First-principles data

Task: estimate the r2SCAN ΔSCF on r2SCAN+rVV10 geometries result for an N atom (bonded to 2 C and Hf, and to W of the surface; one of 3 alike) of intact adsorbed Hf(NEtMe)4 on clean W(110) (surface coverage 0.67 nm⁻²) (remark: not checked against measurements).
Answer: core-level N 1s binding-energy shift (relative to N bonded to 2 C and Hf in gaseous Hf(NEtMe)4, after adding the adsorbate-free surface's work function) 0.80 eV, initial-state part of the N 1s shift (relative to N bonded to 2 C and Hf in gaseous Hf(NEtMe)4, after adding the adsorbate-free surface's work function) 2.86 eV and final-state (screening) part of the N 1s shift (relative to N bonded to 2 C and Hf in gaseous Hf(NEtMe)4, after adding the adsorbate-free surface's work function) -2.06 eV

Task: estimate the DD-RSH-CAM result for a N-on-O substitution (NO) in cubic lanthanum oxide (remark: this method missed its lab check on levels).
Answer: emission width at 300 K (hole capture at charge -1) 0.62 eV

Q: What does ωB97X-D3(BJ) give for an intermediate of the gas-phase ligand exchange Rh(Me-amd)(CO)2 + AlCl3 → RhCl(CO)2 + Al(Me-amd)Cl2 (singlet, with both the old and the new bonds; Me-amd: N,N'-dimethylacetamidinate)?
A: The entropy at 298 K and 1 bar relative to the separated reactants is -189.5 J/(mol K) and the total Hirshfeld charge on the first reactant's atoms is 0.27 e.

Task: estimate the r2SCAN+rVV10 result for the reaction GeH3SiH3(g) → GeH2SiH3* + H* (dissociative adsorption) at neighbouring atoms of two dimers in one row (bare Si and bare Si) on bare (001) face of silicon in its (2×1) phase (periodic cell with a 2.36 nm² cross section) (remark: not checked against measurements).
Answer: adsorption energy before reaction (negative if bound) -0.74 eV, reaction energy (from the separated reactants to the product) -2.37 eV and reaction energy (from the separated reactants to the product, at the best site found) -2.60 eV

Q: What does HSE give for a Mg–Li defect pair (MgGa–LiGa) in wurtzite gallium nitride (#186) (spin magnetic moments of 1 and 2 μB in charge states 0 and -1, respectively, metastable in charge state 0) (remark: may be a broken-symmetry spin state)?
A: The transition level above valence band (0/-1) is 0.37 eV and the transition level below conduction band (0/-1) is 2.84 eV.

Task: estimate the RPBE result for a vacant Ti site next to a vanadium-on-Ti substitution in delta-titanium nitride (at the energy minimum of the migration path) (remark: a rival form or path lies close; not checked against measurements).
Answer: lowest principal value of the elastic dipole (positive if it expands the crystal) -7.9 eV, middle principal value of the elastic dipole (positive if it expands the crystal) -7.4 eV and highest principal value of the elastic dipole (positive if it expands the crystal) -7.4 eV

Task: estimate the r2SCAN on r2SCAN+rVV10 geometries result for a Cl atom (bonded to Ta; Cl-Ta 2.31 Å; one of 3 alike) of intact adsorbed TaCl5 on bare Si0.5Ge0.5(100), with buckled dimers (p(2×2)) (coverage 0.82 per nm²) (remark: one random arrangement of the alloy; partly dissociated, with a bond stretched by over 18%; less sure, as electrons probably drifted into a level that the hole pulls down).
Answer: Bader charge of Cl (with the core hole, counting its charge) 0.05 e and adsorbate's gain of Bader electrons with the core hole (which overstates the charge transfer) 0.31

Q: What does harmonic transition-state theory on RPBE//rev-vdW-DF2 give for the reaction HCOOH* → COOH* + H* on Rh(111) precovered with 1.3 (Cp) per nm² (1.57 nm² cell) (remark: any barrier to entering the layer is left out)?
A: The log10 of the reaction probability per collision from the gas (300 °C, if the layer doesn't block it) is -8.7.

Q: What does HSE give for O vacancy decorated with 2 F atoms near the (001) interface of monoclinic HfO2 on amorphous SiO2 (d = 0.7 Å from interface 1 into m-HfO2) (remark: one site in one model)?
A: The net spin moment (charge state 0) is 0.00 μB.

Task: estimate the r2SCAN on r2SCAN+rVV10 geometries result for one triplet O2 molecule in amorphous GeS2 (remark: not checked against measurements; a learned potential made the glass; the search can miss sites where the gas takes an electron or reacts).
Answer: solution energy at the lowest site (from the free gas, negative if bound, median over 5 cells) -0.05 eV

Task: estimate the HSE result for an O vacancy with added F near the interface of GeO2 on Ge(001) (0.4 Å into the amorphous GeO2 from interface 1) (remark: one site in one model; shallow levels aren't counted).
Answer: stable charge with the Fermi level at the VBM of Ge 1 e and stable charge with the Fermi level at the CBM of Ge -1 e

Task: estimate the HSE result for a Ga–As defect pair (GaSi–AsSi) in alpha-quartz silica (lowest-energy configuration for each charge state) (remark: the supercell may bias an open shell's anisotropy; not checked against measurements).
Answer: transition level above the valence band top at a hydrostatic volume change of -1.5% (+1/0) 0.498 eV, transition level above the valence band top at a hydrostatic volume change of +1.5% (+1/0) 0.478 eV, transition level above the valence band top at -2% biaxial strain in the (001) plane (+1/0) 0.546 eV, transition level above the valence band top at +2% biaxial strain in the (001) plane (+1/0) 0.434 eV, transition level above the valence band top at -1% strain under uniaxial stress along [100] in the most favourable orientation (+1/0) 0.498 eV and transition level above the valence band top at +1% strain under uniaxial stress along [100] in the most favourable orientation (+1/0) 0.464 eV

Task: estimate the r2SCAN on HSE06 geometries result for a N–Zr defect pair (N_{i}–Zr_{Hf}) in baddeleyite-type hafnium oxide (charge +2, spin 1/2, about C1 symmetry, nucleus: Zr with 7 O at 2.07 to 2.29 Å and 1 N at 2.40 Å, part of the defect, 2.4 Å from the atom with the most spin) (remark: the isotropic part is numerically unsure by about 3 MHz; the isotropic part lacks core polarization; in a test radical the isotropic part was over 25% off the all-electron value).
Answer: isotropic ⁹¹Zr hyperfine coupling a 6.19 MHz

Task: estimate the ωB97X-D3(BJ) result for the ligand-exchange pathway from Rh(CH2CHCH2)(CO)2 + In(CH3)3 to Rh(CH3)(CO)2 + In(CH2CHCH2)(CH3)2 in the gas phase.
Answer: Rh-C distance (reacting bond in the first reactant) 2.17 Å, Rh-C Mayer bond order (reacting bond in the first reactant) 1.51, Hirshfeld charge on the Rh in the first reactant 0.16 e, In-C distance (reacting bond in the second reactant) 2.15 Å, In-C Mayer bond order (reacting bond in the second reactant) 1.03 and Hirshfeld charge on the In in the second reactant 0.60 e

Task: estimate the r2SCAN+rVV10//rev-vdW-DF2 result for the reaction (CH3)3CNH2* → CH3C(CH2)(CH3)NH2* + H* on Ir(111) precovered with 1.9 (MeCp) per nm² (1.61 nm² cell) (remark: the same calculation in rev-vdW-DF2 missed its lab check on clean surfaces' barriers; any barrier to entering the layer is left out).
Answer: energy of the transition state relative to the gas-phase reactant -0.71 eV

Task: estimate the r2SCAN+rVV10//rev-vdW-DF2 result for the reaction ZrBr4* + Si* → ZrBr3* + SiBr* on Si-terminated ZrSi2(021) (axes c < a < b) (remark: this method puts whole depositions too far uphill).
Answer: reaction energy (each species adsorbed separately) -0.46 eV

Q: What does r2SCAN+rVV10 give for the reaction SnH2* + 2 F* → Sn vacancy + SnH2F2(g) at a top Sn atom (originally bonded to 6 F) on (001) surface of SnF4 (lateral cell area of 1.65 nm²) (remark: not checked against measurements; a state may be metastable)?
A: The desorption energy of the etch product is 4.35 eV.

Task: estimate the RPBE result for the Ta_Si substitutional defect at the (113) twin boundary in C54-type TiSi2 (area per solute 0.72 nm², axis convention a < b < c) (remark: not checked against measurements).
Answer: segregation energy from a substitutional site in bulk TiSi2 (negative if bound) (most stable site) -1.85 eV

Q: What does r²SCAN give for C diffusion along the coincidence interface of Ir(111) with TiN(001) (periodic interface cell with 16:11 surface cells, 4.3° between the lattices, TiN strain 3.6% × 0.3%) (remark: this method missed its lab check; an idealized interface)?
A: The activation energy including any defect formation (along [-101]) is 2.21 eV, the activation energy including any defect formation (along [1-21]) is 2.21 eV, the activation energy in the easiest direction minus the bulk's is 0.66 eV and the activation energy in the easiest direction minus the bulk's, plus the segregation energy is -1.71 eV.

Q: What does HSE give for calcium-doped tetragonal Hf0.25Zr0.75O2 (space group P42/nmc) with Ca on 6.25% of its cation sites and compensating vacancies on 3.12% of its O sites (cell and ions relaxed to zero stress, single Zr23Hf7Ca2O62 SQS cell) (remark: not checked against measurements; the tetragonal cell is distorted, and is tetragonal only on average)?
A: The shortest edge of the pseudocubic cell is 5.109 Å, the middle edge of the pseudocubic cell is 5.113 Å and the longest edge of the pseudocubic cell is 5.164 Å.

Q: What does r2SCAN on r2SCAN+rVV10 geometries give for a T-phase (P42/nmc) ZrO2 (101) film with 6 layers of metal ions and vacuum on both sides (indexed on a 3.6 × 3.6 × 5.2 Å cell, with 2 H2O taken up on each face, doped with 1 Ti for Zr per 45 Å² cell, dopants in the outermost cation layer) (remark: not checked against measurements; sensitive to the arrangement of H)?
A: The change on doping in the vacuum-level step (face near the dopants minus far face) is 0.24 eV.

Task: estimate the RPBE//rev-vdW-DF2 result for the dissociation of adsorbed (CH3)3CNH2 into adsorbed CH3C(CH2)(CH3)NH2 and H on N(CH3)2-precovered Mo(110) (3.6 N(CH3)2 per nm²) (simulation cell of 1.12 nm² in the surface plane) (remark: the layer rearranges into a higher form than its reference, and a lower one may exist).
Answer: energy of the transition state relative to the gas-phase reactant 2.60 eV and energy of the transition state less that on the clean surface, both relative to the gas 2.10 eV

Q: What does r2SCAN on r2SCAN+rVV10 geometries give for an N atom (bonded to 2 C and Al, and to Ru of the surface; one of 2 alike) of intact adsorbed Al(NMe2)3 on Ru(0001) slab with H adatoms in threefold fcc sites at full monolayer coverage (surface coverage 0.99 nm⁻²) (remark: a bond of the surface opens)?
A: The Bader charge of N (ground state) is -1.36 e, the Bader charge of N (with the core hole, counting its charge) is -1.26 e, the adsorbate's gain of Bader electrons with the core hole (which overstates the charge transfer) is 0.55 and the range of the initial-state N 1s shifts over the like atoms (highest less lowest) is 0.07 eV.

Q: What does r²SCAN give for a Ti atom (bonded to 5 N at 1.99 to 2.16 Å and 1 F at 2.25 Å; bonded to the added F; in the electrode's outer plane against the amorphous HfO2) at F on O's site (2.1 Å into the amorphous HfO2 from the electrode's outer plane) in a stack of pair of (001) TiN electrodes separated by amorphous HfO2 and amorphous SiO2 (stack enriched in O by 1.7 atoms/nm²) (remark: one small model of the interface; the stack has a lower, rebuilt form)?
A: The Bader charge of Ti (ground state) is 1.88 e.

Q: What does PBEsol on HSE06 geometries give for interstitial H (charge +1; 4.9 Å into the amorphous Al2O3 from the interface at the N face (000-1) of Al0.25Ga0.75N; nearest its centre are H at 0.0 Å, O at 1.0 Å and O at 1.6 Å) in a stack of Al2O3/Al0.25Ga0.75N(0001) stack (remark: atoms' shifts narrowly missed their lab check; one small model of the interface; the glass has partly ordered)?
A: The initial-state O 1s binding-energy shift caused by the defect (one atom 3.0 Å from the defect's centre) is 0.33 eV, the initial-state Al 2p binding-energy shift caused by the defect (one atom 3.2 Å from the defect's centre) is 0.32 eV, the initial-state O 1s binding-energy shift caused by the defect (one atom 3.2 Å from the defect's centre, the lower in value of 2 sorts there) is 0.36 eV and the initial-state O 1s binding-energy shift caused by the defect (one atom 3.2 Å from the defect's centre, the higher in value of 2 sorts there) is 0.46 eV.

Task: estimate the ωB97M-V/SMD//B3LYP-D4 result for the aqueous reaction of H2SO5 with Ge(GeH3)3-GeH3 (a model cluster for germanium) that oxidizes the Ge–Ge bond (microsolvated by 3 additional waters, 1 M etchant with its components preassociated, oxidation in a single step) (remark: this method missed its lab check).
Answer: electronic energy of the reactant complex relative to the separated reactants -29.3 kJ/mol and electronic energy of the product complex relative to the separated reactants -403.5 kJ/mol

Q: What does HSE give for N on C's site next to S on C's site in C (Fd-3m) (charge 0, spin 1/2, about Cs symmetry, nucleus: C with 4 C at 1.51 to 1.55 Å, 3.95 Å from the atom with the most spin) (remark: this charge is never the stable one)?
A: The isotropic ¹³C hyperfine coupling a is 36.3 MHz, the axial ¹³C hyperfine coupling b (A∥ = a + 2b) is 1.16 MHz, the net spin on the atom (in its Voronoi cell) is 0.014 electrons, the net s spin on the atom (in its PAW sphere) is 0.005 electrons and the net p spin on the atom (in its PAW sphere) is 0.007 electrons.

Q: What does GGA-PBEsol give for diffusive transport of indium along the Σ3[1-10](111) symmetric tilt GB in copper (fcc) (remark: the same calculation in r2SCAN missed its lab check)?
A: The migration barrier of the pair of substitutional In and a vacancy on Cu sites (along [1-10]) is 0.82 eV and the migration barrier of the pair of substitutional In and a vacancy on Cu sites (along [11-2]) is 0.82 eV.

Q: What does HSE06 ΔSCF on r2SCAN geometries give for a Sn–Bi defect pair (SnGe–BiGe) in alpha-germanium (at the measured lattice, charge +1, atom: Ge with 3 Ge at 2.43 to 2.44 Å and 1 Bi at 2.67 Å, 2.7 Å from the defect) (remark: such values missed their lab check; one k-point can split like atoms by about 0.3 eV)?
A: The core-level Ge 2p binding-energy shift (relative to the perfect crystal) is 0.37 eV.

Q: What does transition-state theory on RPBE with r2SCAN+rVV10's prefactor give for an isolated W adatom at the B-type step (triangular microfacet) on Mg(0001) (remark: the same calculation in r2SCAN+rVV10 missed its lab check on barriers; the adatom is metastable, as it's lower once it enters or rearranges the surface; functionals disagree on its spin; the prefactor is assumed, and may be tenfold off; only a scale, as the barrier is under 3 kT)?
A: The rate per path of hopping along the step's foot (400 °C) is 8.4e+10 s⁻¹.

Task: estimate the HSE06 ΔSCF on r2SCAN+rVV10 geometries result for an O atom (bonded to H and C, and to Zn of the surface; donating an H bond to O) of intact adsorbed EtOH on fluorinated wurtzite ZnO(10-10), with 11.9 F per nm² (coverage 0.75 per nm²) (remark: its lab check passed, but had no case like this; the surface is metastable, as it has a lower form).
Answer: core-level O 1s binding energy (from the vacuum level of the adsorbate-free surface, calibrated to one measured line) 538.84 eV and core-level O 1s binding-energy shift (relative to the substrate's own line) 1.59 eV

Q: What does r²SCAN give for a Ga atom (bonded to 4 O; 3.00 Å from the defect) at interstitial H (charge +1; as a hydroxyl; nearest metals Zn at 2.4 Å, Zn at 2.4 Å, In at 2.7 Å, In at 2.9 Å and Ga at 3.0 Å) in amorphous In-Ga-Zn-O (In:Ga:Zn = 3:1:1) (remark: such values missed their lab check; a learned potential made the glass)?
A: The quadrupole coupling C_Q of ⁷¹Ga is 21.6 MHz and the field-gradient asymmetry η is 0.80.